Calculated properties

Calculations on Sn6C5Ge (P3m1) with PET-OMAD-S (machine-learned potential) (remark: doubtful: it includes the strain energy of another functional's geometry) yield a formation energy of 0.7 eV/atom.
With PET-MAD-S 1.6+D3(BJ) (machine-learned potential), we obtain for a free-standing 2D crystal of SnSSe a formation energy of -0.4 eV/atom.
With PBEsol, we obtain for Hf4CN3 (Pm-3m) a formation energy of -1.8 eV/atom.
Calculations on Cd2SeTe (P-4m2) with r2SCAN+rVV10+SOC yield a formation energy of -0.6 eV/atom.